DFT results

crystal & symmetry & case & measured & theory & result \\
\hline
ordered Mg$_{0.5}$Hg$_{0.5}$O & R-3m, no. 166 & - & - & r²SCAN & conduction-band effective mass 0.49 m_0 \\
AgBr$_{6}$LaSr & P-6, no. 174 & - & - & DD-r2SCANH with spin-orbit coupling & theoretical energy band gap 5.34 eV \\
Au$_{3}$Ba & P6/mmm, no. 191 & element: Au & - & r2SCAN, with a core hole & mean Au 4f7/2 core-level binding energy from core-hole calculations 84.40 eV; site-to-site spread in Au 4f7/2 binding energy (max − min) 0.00 eV \\
GeO$_{6}$RaTe & P312, no. 149 & - & - & HSE06 & theoretical E$_{g}$^dir 4.95 eV \\
InLiPt$_{2}$ & P4/mmm, no. 123 & - & - & PBEsol & calculated density 13.94 g/cm^3; DOS(E$_{F}$) 0.29 per eV per atom \\
Y2TiOs3Al8 & Cmcm & - & - & a learned potential, quasi-harmonic to first order, on a structure that the potential relaxed and DFT didn't & α$_{L}$ (directional avg., 300 K, ML potential) 7.7 ×10⁻⁶ K⁻¹; linear thermal expansivity α averaged over 300–1000 K with a machine-learned force field 8.4 ×10⁻⁶ K⁻¹; thermodynamic Grüneisen parameter at 300 K computed with a machine-learned interatomic potential 1.35; constant-volume temperature derivative of pressure at 300 K from a machine-learned force field 2.96 MPa/K; a-axis CTE at 300 K (MLIP) 8.6 ×10⁻⁶ K⁻¹; MLIP-predicted axial thermal expansion coefficient α$_{b}$ at 300 K 11.1 ×10⁻⁶ K⁻¹ \\
B$_{6}$U & Pm-3m, no. 221 & compare: mixture & - & LDA & volume in the local-density approximation 9.15 Å³ per atom; formation energy in the local density approximation -0.224 eV atom⁻¹; highest LDA on-site magnetic moment 1.88 μB \\
Sr2YH7 & Immm & - & - & r2SCAN+rVV10 & formation energy per atom -0.67 eV atom⁻¹ \\
SnTeU & P4/nmm, no. 129 & - & density = 9.7 g/cm³ (tetragonal, calculated from X-ray cell) & r2SCAN+rVV10 & calculated density 9.46 g/cm^3; E$_{compound}$ − E$_{competing}$ phases -11 meV per atom; cohesive energy per atom 4.74 eV atom⁻¹; DOS(E$_{F}$) 0.94 per eV per atom \\
AgCl$_{2}$Li & Pmn2$_{1}$, no. 31 & - & - & r²SCAN & mean atomic volume 23.2 Å³ per atom \\
Ge$_{2}$Te$_{5}$Zn$_{3}$ & R3m, no. 160 & - & - & r2SCAN+rVV10 & net magnetization 0.00 μ_B/atom \\
HgVO3 & C2/m & - & - & r2SCAN+rVV10 & formation energy per atom -1.89 eV atom⁻¹ \\
1T-NiTe$_{2}$ & - & - & - & r2SCAN+rVV10 & solar absorptance α$_{s}$ (flat surface) 33 %; plasmonic quality factor −ε$_{1}$/ε$_{2}$ at 633 nm 0.60; optical reflectivity at a wavelength of 633 nm 70 %; visible light transmittance of a film 10 nm thick 25 %; polarised reflectance contrast ΔR at 633 nm 4 points; mean interband contribution to Im ε between 800 and 2500 nm 42.2 \\
cinnabar HgTe & P3$_{1}$21, no. 152 & - & HgTe (F-43m): band gap = 0.0 eV (300 K) & HSE06 & theoretical E$_{g}$^dir 1.19 eV \\
B$_{2}$K$_{2}$O$_{6}$Ti & R-3m, no. 166 & - & - & HSE06 & net magnetization 0.00 μ_B/atom \\
B$_{4}$NbTh & Cmmm, no. 65 & - & - & r²SCAN & formation energy per atom -0.66 eV atom⁻¹ \\
MgAu2O4 & C2/c & - & - & HSE06 & theoretical energy band gap 2.83 eV \\
O$_{4}$Sr$_{3}$ & Cm, no. 8 & - & - & r²SCAN & calculated density 4.81 g/cm^3 \\
N$_{7}$Nb$_{5}$ & C2/m, no. 12 & - & - & r²SCAN & net magnetization 0.00 μ_B/atom \\
MgO$_{4}$W & C2/m, no. 12 & - & MgO4W (P2/c): density = 6841 kg/m³ & r²SCAN & calculated density 5.94 g/cm^3; cohesive energy per atom 6.12 eV atom⁻¹ \\
In$_{2}$Pb$_{2}$Te$_{3}$ & R-3m, no. 166 & - & - & r2SCAN+rVV10 & formation energy per atom -0.39 eV atom⁻¹ \\
FK$_{5}$La$_{4}$O$_{16}$Si$_{4}$ & I-4, no. 82 & - & - & HSE06 & theoretical energy band gap 6.92 eV \\
Bi$_{2}$Cs$_{2}$Ni & Cmcm, no. 63 & - & - & r2SCAN+rVV10 & formation energy per atom -0.34 eV atom⁻¹ \\
LuN$_{6}$ & P6$_{3}$/m, no. 176 & - & - & r²SCAN & calculated density 4.00 g/cm^3; E$_{compound}$ − E$_{competing}$ phases 443 meV per atom; cohesive energy per atom 4.88 eV atom⁻¹; DOS(E$_{F}$) 0.32 per eV per atom \\
CuGeZr & I4/mmm, no. 139 & - & - & PBEsol & bulk resistivity at room temperature 13.3 micro-ohm cm \\
zinc-blende AsGa & F-43m, no. 216 & - & band gap = 1.4 eV (300 K) & HSE06 & theoretical E$_{g}$^dir 1.36 eV \\
K5InB6O12 & C2 & - & - & r2SCAN with independent particles and HSE06's gap, where absorption reaches 1 per μm & optical absorption edge taken at α = 1 μm⁻¹ 4.22 eV \\
ScZrTc & P4/mmm & - & - & r2SCAN+rVV10 & mean atomic volume 19.6 Å³ per atom \\
PbS$_{2}$Sn & R-3m, no. 166 & - & - & HSE06 & theoretical E$_{g}$^dir 0.16 eV \\
Li2Ti4N5 & P-3m1 & - & - & r2SCAN with the coupling to phonons & Sommerfeld constant γ from r2SCAN 15.18 mJ/(mol K²) \\
Al$_{2}$BaCaSi$_{2}$ & P-6m2, no. 187 & - & - & isotropic Eliashberg theory in PBEsol & isotropic Eliashberg T$_{c}$ 0.7 K \\
Ca3SnGe2Te6 & Pm & - & - & rev-vdW-DF2 & potential well depth ΔE of the polar state 5.3 meV per atom; energy barrier for polarization reversal 5.3 meV per atom \\